Computed values

formula, symmetry, case, functional, remark, result
CoNiO2, P2/m, -, AM05, doubtful, density of states within about 0.4 eV of the Fermi level 1.028 states/eV per atom
TiSiC₂, "P6₃mc, No. 186", uniaxial [0001] strain of -1.6%, PBEsol, -, mean transverse strain 0.455 %
VPt₂S₃Se₃, "P3m1, No. 156", -, PBEsol, doubtful: it includes the strain energy of another functional's geometry, energy of formation -0.48 eV per atom
HfZr₂Ti₃N₆, "P3m1, No. 156", -, SevenNet-0 (machine-learned potential), -, energy of formation -1.73 eV per atom